DFT results

An In atom (neighbours O at 2.04, 2.14, 2.19 and 2.19 Å; nearest metal Zn at 3.13 Å; 1.96 Å from the defect) with the most spin in its sphere at an O vacancy (charge +1; the missing O was bonded to 3 In and 1 Zn; nearest metals Zn at 1.8 Å, In at 2.0 Å, In at 2.3 Å, In at 2.5 Å and Ga at 3.6 Å) in amorphous-phase InGaZnO4 was studied in r2SCAN (remark: a learned potential made the glass; this form is never the stable one in HSE06), where its spin-up minus spin-down s-electron count in the atomic PAW sphere equals 0.035 electrons, its atomic p spin population (PAW sphere) equals 0.037 electrons and its d-orbital spin population in the atom's PAW sphere equals 0.012 electrons.